DFT results

GaInSe2 [P-3m1] / PBE+D3(BJ) (remark: without LO-TO splitting) / highest zone-center phonon 264 cm-1
(0001)-oriented C40 NbSi2 surface, film thickness 10.9 Å / DFT-PBEsol / work function 4.12 eV [expt.: NbSi2 (P6222): work function = 4.18 eV (298 K)]